crystal; space group; system; method; result
tetragonal LaPdAgGa2; No. 119; -; r2SCAN+SOC; density of states within about 0.2 eV of the Fermi level 0.755 states/eV per atom
rhombohedral CdHfAs2; No. 166; fixed MgHfAs2 cell; HSE06; density of states within about 0.2 eV of the Fermi level 0.146 states/eV per atom
cubic CrC; No. 225; -; HSE06; "density of states within about 0.2 eV of the Fermi level 0.161 states/eV per atom; spin polarisation near the Fermi level 63.40 %; largest spin moment on one atom 2.316 μB"
tetragonal Zr2CuHg; No. 123; -; PBEsol; "density of states within about 0.2 eV of the Fermi level 0.959 states/eV per atom; mean Fermi velocity 4.243 10⁵ m/s; shear modulus (Hill average) 34.82 GPa; Young's modulus (Hill average) 95.19 GPa; elastic constant C11 135.9 GPa; elastic constant C12 100.7 GPa"